Calculations on the initial uptake of bis(ethylbenzene)molybdenum after the inhibitor aniline (100 Pa; a full layer wherever it stays) on adsorbate-free W(110) against non-crystalline Si3N4 with 4.3 NH2 and 4.3 NH per square nanometre (precursor partial pressure 10 Pa) with transition-state theory on r²SCAN+rVV10 (no better than guessing on published processes) (remark: this method missed its lab check on sticking probabilities; first steps on ideal surfaces, not a film's selectivity; one patch of a glass that a learned potential made; the slab has a lower form; this approach missed its lab check on selectivity; uptake on Si3N4 is rough; uptake on W(110) may be too high) yield a log10(R_W(110)/R_Si3N4) for uptake at 150 °C of 18.2, a log10(R_W(110)/R_Si3N4) for uptake at 250 °C of 16.1 and a log10(R_W(110)/R_Si3N4) for uptake at 350 °C of 14.6.